According to GGA-PBEsol, the (11-20) surface of Co2Cu3Al2 (R3m) (5.2 Å film) has a work function of 4.3 eV.

According to r2SCAN+rVV10, the (110) facet of Hf2Ru (P4/mmm, no. 123) (9.1 Å thick layer) has a work function of 4.3 eV.

According to HISS, a slab model of the (100) surface of WIr3 (~9 Å thick ({0001} of the parent hexagonal lattice)) has a work function of 5.6 eV.

According to mBEEF, the (10-10) facet of La6In2Al (P-62m, no. 189) (7.3 Å thick layer) has a work function of 3.0 eV.

At the SOGGA level, a slab model of the (110) surface of Cs2NaTiCl6 (about 11 Å thick, with iodine in place of the outermost chlorine) shows a work function of 4.0 eV.

According to HSE12s, the (110) facet of Heusler ScNi2Ga (4.2 Å thick layer) has a work function of 3.5 eV.

At the r²SCAN level, the (001) surface of Sc2SiSe (Cmcm) (3.7 Å film) shows a work function of 3.3 eV.

At the GGA-PBEsol level, the (11-20) facet of BaGeAs (P-6m2, no. 187) (13.7 Å thick layer) shows a work function of 3.3 eV.

At the HSE06 level, the (100) facet of Pt4Cu3Al (C2/m, no. 12) (9.9 Å thick layer) shows a work function of 5.0 eV.

At the r²SCAN level, the (001) facet of Mg5In6Ga (Immm, no. 71) (13.5 Å thick layer) shows a work function of 4.0 eV.

According to EV93, the (010) facet of ScRhGe (Pnma, no. 62) (8.2 Å thick layer) has a work function of 3.6 eV.

At the HSE06 level, the (010) surface of CoPTe (P21/c) (8.7 Å film) (remark: doubtful: the run may have ended in a false, metastable or unconverged electronic or spin state) shows a work function of 4.7 eV.

According to r²SCAN, the (110) facet of Ba5Mg4Ga (P4/mmm, no. 123) (8.8 Å thick layer) has a work function of 2.5 eV.

According to HSE06, a (10-10) film of AuCu5 (about 12 Å thick ({11-20} on the underlying hexagonal axes)) has a work function of 4.2 eV.

At the rMS-RPBEl level, the (110) surface of W3Ag2 (C2/m) (8.4 Å film) shows a work function of 4.8 eV.

According to HSE06, the (110) surface of Co4CuGa5 (P4/mmm) (6.0 Å film) (remark: doubtful) has a work function of 4.3 eV.